HfZr2Ru3 in P4/mmm, #123, -4.5% axial strain along [001] at fixed cross-section; DFT-HSE06; frequency of the lowest Γ-point optical mode (negative values denote imaginary frequencies): 88.73 1/cm